Simulation summary

Crystal & Symmetry & Case & Theory & Density of states within about 0.4 eV of the Fermi energy [states/eV per atom] & Strain energy per atom [meV per atom] & Average in-plane normal stress (+ tensile, − compressive) [GPa] \\
\hline
Al3Ga3N4As2 & P3m1 & +2.4% biaxial strain in the (0001) plane, other dimensions held & GGA-PBEsol & 0.120 & 12.43 & 5.929 \\